DFT results

## gaseous TiCl3(OEt), name: trichloro(ethoxo)titanium
binary-encounter-Bethe (BEB) theory on Hartree-Fock orbitals with an ωB97M-V threshold results
remark: not checked against measurements; Hartree-Fock's electronic state may differ from DFT's
Maxwellian-averaged ionization rate coefficient at an electron temperature of 2 eV: 2e-16 m³/s
Maxwellian-averaged ionization rate coefficient at an electron temperature of 3 eV: 2.3e-15 m³/s
Maxwellian-averaged ionization rate coefficient at an electron temperature of 5 eV: 1.9e-14 m³/s
Maxwellian-averaged ionization rate coefficient at an electron temperature of 10 eV: 1.1e-13 m³/s

## clean Si(111)-2×2 with adatoms, band of the symmetric Si-H stretch of SiH3 bonded to Si (2 modes per cell) at the reacting site after the step Si2H6(g) → SiH3* + SiH3* (at an adatom and the nearest rest atom (bare Si and bare Si)), cell area 1.5 nm²
DFT-PBEsol results
remark: the product may have lower forms
average length of the stretching bonds: 1.500 Å

## amorphous indium gallium zinc oxide with an atomic ratio of In:Ga:Zn = 3:1:1, O atom (bonded to 3 In and 1 Ga; 3.34 Å from the defect) at interstitial H (charge +1; as a hydroxyl; nearest metals In at 2.4 Å, In at 2.8 Å, Zn at 2.8 Å, In at 2.8 Å and In at 2.9 Å)
DFT-r2SCAN results
remark: such values missed their lab check; a learned potential made the glass
electric quadrupole coupling constant C_Q of the O-17 nucleus: -2.14 MHz
ηQ: 0.83

## monoclinic HfO2(001) film with Ti3AlC(001) top and bottom electrodes, C atom (bonded to 6 Ti at 2.02 to 2.15 Å; 2.0 Å into the electrode from the electrode's outer plane) in a stack
DFT-r2SCAN results
remark: one small model of the interface; the stack's own moments are left out
Bader atomic charge QB(C) in the electronic ground state: -2.30 e

## Ge DB backed by three Ge atoms near the Ge(001)/GeO2 interface, d_int = 1.5 Å (in Ge, from interface #2)
DFT-HSE06 results
remark: one site in one model; this method failed its lab check on Si and SiC
vertical trap level ET − EV(Ge) for charge 0 → -1: 0.51 eV
E_relax after vertical transition (0 → -1): 0.49 eV
total mass-weighted displacement, 0/-1: 5.4 amu^½ Å

## amorphous InGaZnO4, O atom (bonded to 2 In and 1 Ga; 3.85 Å from the defect) at interstitial H (charge -1; as a hydroxyl; nearest metals Ga at 2.5 Å, Ga at 2.7 Å, In at 2.8 Å, Ga at 3.2 Å and Zn at 3.2 Å)
LAK on r2SCAN geometries results
remark: such values missed their lab check; a learned potential made the glass; it may ionize in a larger cell; metals trap two of the electrons, and in HSE06 such forms are almost never as stable as charge +1; includes a lasting rearrangement of the glass
electric quadrupole coupling constant C_Q of the O-17 nucleus: 4.07 MHz

## dissociation of WF3(OH) into WF2(OH) and F in the gas phase
r2SCAN-D4//ωB97X-D3(BJ) results
remark: not checked against measurements; a ground state's spin is unsure
0 K bond dissociation energy: 5.61 eV

## gaseous InCl(NMe2)⁻, singlet, anion of: chloro(dimethylamido)indium
ωB97X-D3(BJ) results
Hirshfeld charge q(In): 0.01 e
Hirshfeld charge q(Cl): -0.50 e
Hirshfeld charge on the NMe2 ligand: -0.51 e

## Cl on Se's site beside a vacancy of Se in the same plane in free-standing monolayer 2H-WSe2
dielectric-dependent range-separated hybrid r2SCAN results
remark: such values missed their lab check
(+/0) level relative to the valence band maximum: 1.05 eV
(+/0) level's depth below the conduction band minimum: 1.52 eV
(+1/0) transition level referenced to vacuum: -4.71 eV
(0/−) level relative to the valence band maximum: 2.02 eV
(0/−) level's depth below the conduction band minimum: 0.56 eV
(0/-1) transition level referenced to vacuum: -3.75 eV

## gaseous Co(OH)2, name: dihydroxocobalt
ωB97M-V//ωB97X-D3(BJ) results
Co 3d weight in the hole orbital created by vertical ionization: 73 %
Co 4s weight in the hole orbital created by vertical ionization: 22 %
RMS radius of the orbital vacated by vertical ionization: 1.0 Å

## Bernal-stacked bilayer BN in the parallel Ab Bc configuration, site order bottom to top, uppercase = anion, E_ext = D/ε0 along +z (up), fixed ions, ΔV = V_vac(top) − V_vac(bottom), bare E_ext drop excluded
r2SCAN+rVV10 results
remark: not checked against measurements
potential step ΔV under a vertical field of -2 V/nm: -709.3 mV
potential step ΔV under a vertical field of -1 V/nm: -297.1 mV
potential step ΔV under a vertical field of -0.4 V/nm: -49.9 mV
potential step ΔV under a vertical field of 0 V/nm: 115.1 mV
potential step ΔV under a vertical field of 0.4 V/nm: 280.0 mV
potential step ΔV under a vertical field of 1 V/nm: 527.5 mV

## organosilicate glass (SiCOH) with CH3/Si = 1/3 (Si30C10O55H30 model), reaction Si-CH3 + HCl → Si-Cl + CH4 of one molecule with one Si-CH3 bond, at one 1.84 Å bond picked for a low product, with the attacked Si bonded to 3 O and 1 C, and the leaving C to 3 H and 1 Si at angles of 111°, 111° and 111° to the bond, before the molecule comes
r2SCAN+rVV10 results
remark: the glass is a bond-switching model
net Bader charge of the silicon atom under attack: 3.16 e
atoms-in-molecules (AIM) net charge of the leaving carbon: -0.76 e

## gas-phase dissociation ZnEt(OtBu) → Zn(OtBu) + C2H5
r2SCAN-D4//ωB97X-D3(BJ) results
remark: not checked against measurements
0 K bond dissociation energy: 2.72 eV

## layered hexagonal polymorph of AlN (kept unbuckled) containing 8.33% hafnium in its cation sublattice and 8.33% carbon in its anion sublattice, zero stress, one Al44Hf4C4N44 special quasirandom structure (SQS)
HSE06 on r2SCAN+rVV10 geometries results
remark: not checked against measurements
energy difference from the wurtzite phase, E − E_wurtzite: 187.5 meV per formula unit

## bixbyite diindium trioxide, nitrogen–tin complex (NO–SnIn), charge state 0, at the In site with 6 O neighbors at 2.18 Å
DFT-r2SCAN results
remark: such values missed their lab check
initial-state EB(defective) − EB(pristine) for O 1s, averaged over 2 atoms 2.3 Å from the defect center: 0.06 eV
initial-state EB(defective) − EB(pristine) for O 1s, averaged over 2 atoms 2.5 Å from the defect center: 0.23 eV
O 1s initial-state CLS (binding-energy scale, perfect-crystal reference) of one atom at a distance of 3.2 Å from the defect centre: 0.29 eV
initial-state O 1s BE shift vs. pristine bulk (one atom at 3.4 Å from the defect center, lower-valued of 2 distinct environments there): -0.22 eV
initial-state O 1s core-level shift (CLS, binding-energy scale) from pristine bulk for one atom in the shell 3.4 Å from the defect center, higher in value of the shell's 2 site classes: -0.12 eV
O 1s initial-state CLS (binding-energy scale, perfect-crystal reference) of one atom at a distance of 3.5 Å from the defect centre: -0.09 eV

## splitting of surface-bound N2H4 into 2 surface-bound NH2 fragments on iridium(111) with a pre-existing fluorine coverage of 13.6 atoms per nm², surface cell area 1.03 nm²
r2SCAN+rVV10//rev-vdW-DF2 results
remark: not checked against measurements
reaction energy with each species adsorbed separately: 0.20 eV